Computed values

According to PBE, cubic Ba$_{2}$TiSnO$_{6}$ in Fm-3m (remark: doubtful: it includes the strain energy of another functional's geometry) has a ΔE$_{mix}$ vs. Pm-3m BaTiO$_{3}$ and Pm-3m BaSnO$_{3}$ of -8.415 meV atom⁻¹.